Calculated properties

Formula	Space group	Case	Functional	Remark	Result
Pd6SiGe2	P3	+2.4% biaxial strain in the (0001) plane, other dimensions held	GGA-PBE	-	N(E) within ~0.2 eV of E_F 0.251 states/eV per atom; ⟨σ_∥⟩ (tension positive) 8.226 GPa
alpha-MnS	-	-	rev-vdW-DF2	not the ground state	calculated energy gap 0.00 eV
VTaZrSc	Pmm2, #25	-	GGA-PBEsol	-	lowest q = 0 optical phonon frequency ν_opt (minus sign if imaginary) 100.9 cm^-1
rock-salt BaTe	Fm-3m	-	PET-MAD-S 1.6+D3(BJ) (machine-learned potential)	without LO-TO splitting	highest optical phonon frequency at Γ 101 cm^-1